Computed values

## amorphous form of InGaZnO4, O vacancy (charge +1; the missing O was bonded to 1 In, 1 Ga and 1 Zn; nearest metals In at 1.9 Å, Zn at 2.1 Å, Ga at 2.3 Å, In at 3.0 Å and In at 3.4 Å)
r2SCAN results
remark: not checked against measurements; a learned potential made the glass; it may ionize in a larger cell; this form is never the stable one in HSE06
In, Ga and H hyperfine-induced ESR width (SD of the full spectrum about its centre): 352.9 mT
rms width of the whole ESR spectrum from In, Ga and H hyperfine coupling with the dominant nucleus omitted: 25.6 mT
spin delocalization (participation ratio, fraction of the ~170-atom cell): 0.063